First-principles data

The band of the rock of CH3 bonded to C (the lower in wavenumber of 2 such; 2 modes per cell) at the reacting site after the step O-H* + Hf(MeCp)2Me(OMe) → O-Hf(MeCp)2Me* + MeOH on α-cristobalite SiO₂(101) with a single-silanol density of 4.9 nm⁻² (A_cell = 1.6 nm²) was studied in DFT-PBEsol (remark: not checked against measurements; the product may have lower forms; rough, from few k-points), where its IR intensity per cell summed over both in-plane directions equals 4.3 km/mol.